| Compound | Space group | Case | Functional | Remark | Result |
|---|---|---|---|---|---|
| Cs₂NaVO₄ | P2₁/m | neutral vacant Cs site (7-fold site), cell size N_atoms = 32 | DFT (PBEsol) | doubtful | net spin moment of the cell 0.054 μB; largest spin moment on one atom 0.114 μB |
| NbCo2 | Fd-3m | Na substituting for Nb, 1 in 8 | MS-B86bl | doubtful | net spin moment of the cell 13.64 μB |
| CaGa4O7 | C2/c | V substituting for Ga (site 2 of 2), 1 in 8 | r2SCAN meta-GGA | - | net spin moment of the cell 2 μB; largest spin moment on one atom 1.527 μB |
| Rb₂PbZnF₆ | Fm3̄m | O substitutional on F, on 1 of 24 sublattice sites | PBEsol+D3(BJ) | - | net spin moment of the cell 0.976 μB; largest spin moment on one atom 0.316 μB |
| Ba₃WO₅Cl₂ | P2₁/m | neutral interstitial Cu atom, cell size N_atoms = 44 | r2SCAN meta-GGA | - | net spin moment of the cell 1 μB; largest spin moment on one atom 0.377 μB |
| Cs₂Ca₂PAs | P4mm | La substitutional on Ca, on 1 of 8 sublattice sites | HSE06 hybrid DFT | doubtful | net spin moment of the cell 0.249 μB; largest spin moment on one atom 0.040 μB |
| Y₂ScInN₄ | C2/m | neutral vacant Sc site (site 1 of 2), cell size N_atoms = 32 | DFT-LDA | - | net spin moment of the cell 2.938 μB; largest spin moment on one atom 0.476 μB |
| pyrochlore-type lanthanum zirconium oxide | - | Lu substitutional on Zr, on 1 of 8 sublattice sites | r2SCAN+D3(BJ)-ATM | - | net spin moment of the cell 1 μB; largest spin moment on one atom 0.109 μB |
| CaTlTeI | - | Se substitutional on I in a sheet, on 1 of 9 sublattice sites | r2SCAN+D3(BJ) | - | net spin moment of the cell 1 μB; largest spin moment on one atom 0.518 μB |
| ZrCo₄Au | F4̄3m | Al substitutional on Co, on 1 of 16 sublattice sites | r2SCAN+rVV10 | doubtful | net spin moment of the cell 22.59 μB |
| ZnIn2VO6 | P1 | neutral In vacancy (site 1 of 2), 30-atom cell | r2SCAN meta-GGA | - | net spin moment of the cell 0.000 μB; largest spin moment on one atom 0.000 μB |
| SrMgGe | Pnma | P substitutional on Ge, on 1 of 8 sublattice sites | DFT-LDA | doubtful | net spin moment of the cell 0.003 μB; largest spin moment on one atom 0.000 μB |
| LaSe₂ (lanthanum diselenide) | C2/m | Sb substitutional on Se (next to 4 La and 1 Se), on 1 of 16 sublattice sites | DFT (PBEsol) | doubtful | net spin moment of the cell 0.410 μB; largest spin moment on one atom 0.088 μB |
| NiZrF₆ | R3̄ | neutral vacant Ni site, cell size N_atoms = 32 | r2SCAN meta-GGA | doubtful | net spin moment of the cell 8 μB; largest spin moment on one atom 2.066 μB |
| LiF2H | P63/mmc | neutral H interstitial, 32-atom cell | BLYP | - | net spin moment of the cell 1 μB; largest spin moment on one atom 0.593 μB |
| In₃Ga₄P₄As₃ | R3m | Sn substitutional on P (next to 4 In), on 1 of 12 sublattice sites | TASK | doubtful: the moment doesn't fit the electron count, so bands are partly filled on this k-mesh | net spin moment of the cell 0.556 μB; largest spin moment on one atom 0.123 μB |